Calculated properties

| compound | space group | functional | result |
|---|---|---|---|
| CdMnAl4Se8 | P-4 | r²SCAN+rVV10 | per-atom electron population of the occupied Cd(4d) states 10; VBM-referenced center of mass of the occupied Cd 4d partial DOS -7.87 eV; per-atom electron population of the occupied Mn(3d) states 5.3; VBM-referenced center of mass of the occupied Mn 3d partial DOS -2.46 eV; per-atom electron population of the occupied Al(3p) states 1.7; per-atom electron population of the occupied Se(4p) states 4.7 |
| La2In3Ge3 (lanthanum indium germanide) | Pmmm | r2SCAN meta-GGA | per-atom electron population of the occupied La(5d) states 2.4; barycentre of the filled part of the La 5d band referenced to the Fermi energy -2.65 eV; per-atom electron population of the occupied La(4f) states 0.2; barycentre of the filled part of the La 4f band referenced to the Fermi energy -1.29 eV; per-atom electron population of the occupied In(5s) states 1.2; barycentre of the filled part of the In 5s band referenced to the Fermi energy -5.15 eV |
| Mg-Au-Ga compound Mg3AuGa | C2/m | r2SCAN meta-GGA | per-atom electron population of the occupied Au(5d) states 9.8; barycentre of the filled part of the Au 5d band referenced to the Fermi energy -5.24 eV; per-atom electron population of the occupied Ga(4s) states 1.5; barycentre of the filled part of the Ga 4s band referenced to the Fermi energy -6.50 eV; per-atom electron population of the occupied Ga(4p) states 3.4; barycentre of the filled part of the Ga 4p band referenced to the Fermi energy -2.82 eV |
| Sc-Ta-Ru-Rh compound ScTaRuRh | F-43m | r2SCAN meta-GGA | per-atom electron population of the occupied Rh(4d) states 8.3; barycentre of the filled part of the Rh 4d band referenced to the Fermi energy -3.69 eV |
| GeSeS | P21/c | r²SCAN+rVV10 | per-atom electron population of the occupied Ge(4s) states 1.2; VBM-referenced center of mass of the occupied Ge 4s partial DOS -9.51 eV; per-atom electron population of the occupied Ge(4p) states 2.2; per-atom electron population of the occupied Se(4p) states 4.3; VBM-referenced center of mass of the occupied Se 4p partial DOS -1.97 eV; per-atom electron population of the occupied S(3p) states 4.5 |
| MgAu2Zn2Ga2 | C2/m | r2SCAN meta-GGA | per-atom electron population of the occupied Ga(4p) states 2.9; barycentre of the filled part of the Ga 4p band referenced to the Fermi energy -3.74 eV |
| Al2Cr4Se9 | P-3c1 | r2SCAN meta-GGA | per-atom electron population of the occupied Al(3p) states 1.7; per-atom electron population of the occupied Cr(3d) states 4.7; VBM-referenced center of mass of the occupied Cr 3d partial DOS -2.32 eV; per-atom electron population of the occupied Se(4p) states 4.6; VBM-referenced center of mass of the occupied Se 4p partial DOS -2.96 eV |
| Ba3Ga3NbSi2O14 | P321 | r2SCAN meta-GGA | per-atom electron population of the occupied Ba(5p) states 5.9; VBM-referenced center of mass of the occupied Ba 5p partial DOS -9.86 eV; per-atom electron population of the occupied Ga(4s) states 0.5; VBM-referenced center of mass of the occupied Ga 4s partial DOS -5.65 eV; per-atom electron population of the occupied Ga(4p) states 0.8; VBM-referenced center of mass of the occupied Ga 4p partial DOS -3.36 eV |
| La6InGe2 (lanthanum indium germanide) | Immm | r2SCAN meta-GGA | per-atom electron population of the occupied In(5p) states 2.2; barycentre of the filled part of the In 5p band referenced to the Fermi energy -1.21 eV; per-atom electron population of the occupied Ge(4s) states 1.3; barycentre of the filled part of the Ge 4s band referenced to the Fermi energy -8.08 eV; per-atom electron population of the occupied Ge(4p) states 2.8; barycentre of the filled part of the Ge 4p band referenced to the Fermi energy -2.06 eV |
| ErPtF7 | P21/c | r2SCAN meta-GGA | per-atom electron population of the occupied Er(5d) states 0.9; VBM-referenced center of mass of the occupied Er 5d partial DOS -4.08 eV; per-atom electron population of the occupied Pt(5d) states 7.3; VBM-referenced center of mass of the occupied Pt 5d partial DOS -3.23 eV; per-atom electron population of the occupied F(2p) states 5.5; VBM-referenced center of mass of the occupied F 2p partial DOS -3.39 eV |
| rocksalt sodium fluoride | Fm-3m | r2SCAN meta-GGA | per-atom electron population of the occupied F(2p) states 5.8; VBM-referenced center of mass of the occupied F 2p partial DOS -0.61 eV |
| KPrF4 | Pnma | r2SCAN meta-GGA | per-atom electron population of the occupied K(3p) states 6.0; VBM-referenced center of mass of the occupied K 3p partial DOS -9.15 eV; per-atom electron population of the occupied Pr(5d) states 1.0; VBM-referenced center of mass of the occupied Pr 5d partial DOS -2.02 eV; per-atom electron population of the occupied F(2p) states 5.6; VBM-referenced center of mass of the occupied F 2p partial DOS -1.11 eV |
| Ba3Sr9Al4O16F4 | P422 | r2SCAN meta-GGA | per-atom electron population of the occupied Ba(5p) states 5.9; VBM-referenced center of mass of the occupied Ba 5p partial DOS -10.87 eV; per-atom electron population of the occupied Al(3p) states 0.7; VBM-referenced center of mass of the occupied Al 3p partial DOS -2.53 eV; per-atom electron population of the occupied O(2p) states 5.3; VBM-referenced center of mass of the occupied O 2p partial DOS -1.57 eV |
| barium cerium(IV) phosphate | C2 | r2SCAN meta-GGA | per-atom electron population of the occupied Ba(5p) states 6.0; VBM-referenced center of mass of the occupied Ba 5p partial DOS -9.85 eV; per-atom electron population of the occupied Ce(5d) states 1.3; VBM-referenced center of mass of the occupied Ce 5d partial DOS -3.53 eV; per-atom electron population of the occupied Ce(4f) states 0.8; VBM-referenced center of mass of the occupied Ce 4f partial DOS -1.40 eV |
| La2Al2Se (lanthanum aluminum selenide) | R-3m | r²SCAN+rVV10 | per-atom electron population of the occupied La(5d) states 2.1; barycentre of the filled part of the La 5d band referenced to the Fermi energy -2.31 eV; per-atom electron population of the occupied La(4f) states 0.1; barycentre of the filled part of the La 4f band referenced to the Fermi energy -2.04 eV; per-atom electron population of the occupied Al(3p) states 2.3; barycentre of the filled part of the Al 3p band referenced to the Fermi energy -2.15 eV |
| Rh4Sn3As (rhodium tin arsenide) | Pm | r2SCAN meta-GGA | per-atom electron population of the occupied Rh(4d) states 8.4; barycentre of the filled part of the Rh 4d band referenced to the Fermi energy -2.48 eV; per-atom electron population of the occupied Sn(5s) states 1.4; barycentre of the filled part of the Sn 5s band referenced to the Fermi energy -7.69 eV; per-atom electron population of the occupied Sn(5p) states 2.4; barycentre of the filled part of the Sn 5p band referenced to the Fermi energy -3.34 eV |
| LaAlSe3 (lanthanum aluminum selenide) | C2/m | r²SCAN+rVV10 | per-atom electron population of the occupied La(5d) states 1.7; per-atom electron population of the occupied La(4f) states 0.2; VBM-referenced center of mass of the occupied La 4f partial DOS -1.50 eV; per-atom electron population of the occupied Al(3p) states 1.7; per-atom electron population of the occupied Se(4p) states 4.7; VBM-referenced center of mass of the occupied Se 4p partial DOS -2.30 eV |
| NaAcP2S6 | P-1 | r2SCAN meta-GGA | per-atom electron population of the occupied Ac(6d) states 1.7; per-atom electron population of the occupied Ac(5f) states 0.4; VBM-referenced center of mass of the occupied Ac 5f partial DOS -1.91 eV; per-atom electron population of the occupied P(3p) states 2.9; per-atom electron population of the occupied S(3p) states 4.6; VBM-referenced center of mass of the occupied S 3p partial DOS -1.97 eV |
| Y3CmS6 | P21/m | r2SCAN meta-GGA | per-atom electron population of the occupied Y(4d) states 1.7; occupation number n_6d per Cm atom 1.8; occupation number n_5f per Cm atom 7.1; centre of the filled Cm 5f band with respect to the valence band maximum -2.72 eV; per-atom electron population of the occupied S(3p) states 4.7; VBM-referenced center of mass of the occupied S 3p partial DOS -2.17 eV |
| Gd3Si2S8At | C2/c | r2SCAN meta-GGA | per-atom electron population of the occupied Gd(5d) states 1.7; per-atom electron population of the occupied Gd(4f) states 7.1; VBM-referenced center of mass of the occupied Gd 4f partial DOS -4.93 eV; per-atom electron population of the occupied Si(3p) states 2.2; per-atom electron population of the occupied S(3p) states 4.7; VBM-referenced center of mass of the occupied S 3p partial DOS -2.53 eV |
| Co2Ni8Ge (cobalt nickel germanide) | C2/m | r2SCAN meta-GGA | per-atom electron population of the occupied Ge(4p) states 3.2; barycentre of the filled part of the Ge 4p band referenced to the Fermi energy -5.01 eV |
| V-Fe-Al compound V2Fe3Al | Cmmm | r2SCAN meta-GGA | per-atom electron population of the occupied V(3d) states 3.9; barycentre of the filled part of the V 3d band referenced to the Fermi energy -2.29 eV; per-atom electron population of the occupied Fe(3d) states 6.9; barycentre of the filled part of the Fe 3d band referenced to the Fermi energy -2.32 eV; per-atom electron population of the occupied Al(3p) states 2.6; barycentre of the filled part of the Al 3p band referenced to the Fermi energy -3.71 eV |
| CeBi3S6 | P21/m | r²SCAN+rVV10 | per-atom electron population of the occupied Ce(5d) states 1.7; per-atom electron population of the occupied Ce(4f) states 1.2; VBM-referenced center of mass of the occupied Ce 4f partial DOS -0.24 eV; per-atom electron population of the occupied Bi(6s) states 1.9; VBM-referenced center of mass of the occupied Bi 6s partial DOS -10.97 eV; per-atom electron population of the occupied Bi(6p) states 2.1 |
| Hf-Mo-Ga compound HfMo2Ga2 | P4/mbm | r2SCAN meta-GGA | per-atom electron population of the occupied Ga(4p) states 2.2; barycentre of the filled part of the Ga 4p band referenced to the Fermi energy -3.51 eV |
| Sc-Cu-Ga compound ScCuGa2 | Pnma | r2SCAN meta-GGA | per-atom electron population of the occupied Sc(3d) states 1.9; barycentre of the filled part of the Sc 3d band referenced to the Fermi energy -2.33 eV; per-atom electron population of the occupied Cu(3d) states 9.7; barycentre of the filled part of the Cu 3d band referenced to the Fermi energy -3.86 eV; per-atom electron population of the occupied Ga(4s) states 1.1; barycentre of the filled part of the Ga 4s band referenced to the Fermi energy -7.26 eV |
| Sc-Zr-In compound ScZr3In4 | P4/mmm | r2SCAN meta-GGA | per-atom electron population of the occupied Sc(3d) states 1.9; barycentre of the filled part of the Sc 3d band referenced to the Fermi energy -1.38 eV; per-atom electron population of the occupied Zr(4d) states 3.1; barycentre of the filled part of the Zr 4d band referenced to the Fermi energy -1.58 eV; per-atom electron population of the occupied In(5s) states 1.1; barycentre of the filled part of the In 5s band referenced to the Fermi energy -6.10 eV |
| i-MAX Y2Mo4Al3C3 | C2/c | r2SCAN meta-GGA | per-atom electron population of the occupied Y(4d) states 2.2; barycentre of the filled part of the Y 4d band referenced to the Fermi energy -2.66 eV; per-atom electron population of the occupied Mo(4d) states 5.1; barycentre of the filled part of the Mo 4d band referenced to the Fermi energy -3.08 eV; per-atom electron population of the occupied Al(3p) states 2.3; barycentre of the filled part of the Al 3p band referenced to the Fermi energy -2.96 eV |
| KCN | Cc | r2SCAN meta-GGA | per-atom electron population of the occupied K(3p) states 6.0; VBM-referenced center of mass of the occupied K 3p partial DOS -10.79 eV; per-atom electron population of the occupied C(2p) states 2.5; VBM-referenced center of mass of the occupied C 2p partial DOS -1.05 eV; per-atom electron population of the occupied N(2p) states 3.7; VBM-referenced center of mass of the occupied N 2p partial DOS -1.71 eV |
| Ca-Au compound Ca4Au | Fdd2 | r2SCAN meta-GGA | per-atom electron population of the occupied Au(5d) states 9.9; barycentre of the filled part of the Au 5d band referenced to the Fermi energy -5.17 eV |
| Ba3Ga2Ge4 | C2/m | r2SCAN meta-GGA | per-atom electron population of the occupied Ba(5p) states 5.9; barycentre of the filled part of the Ba 5p band referenced to the Fermi energy -13.83 eV; per-atom electron population of the occupied Ga(4s) states 1.2; barycentre of the filled part of the Ga 4s band referenced to the Fermi energy -6.57 eV; per-atom electron population of the occupied Ga(4p) states 2.5; barycentre of the filled part of the Ga 4p band referenced to the Fermi energy -3.02 eV |
| Nd(SeO3)Cl | Pnma | r2SCAN meta-GGA | per-atom electron population of the occupied Nd(5d) states 1.2; VBM-referenced center of mass of the occupied Nd 5d partial DOS -2.90 eV; per-atom electron population of the occupied Se(4p) states 2.1; VBM-referenced center of mass of the occupied Se 4p partial DOS -4.72 eV; per-atom electron population of the occupied Cl(3p) states 5.5; VBM-referenced center of mass of the occupied Cl 3p partial DOS -1.50 eV |
| Zr8Ga2C3N3 | P-3m1 | r2SCAN meta-GGA | per-atom electron population of the occupied C(2p) states 3.3; barycentre of the filled part of the C 2p band referenced to the Fermi energy -2.99 eV; per-atom electron population of the occupied N(2p) states 4.1; barycentre of the filled part of the N 2p band referenced to the Fermi energy -5.29 eV |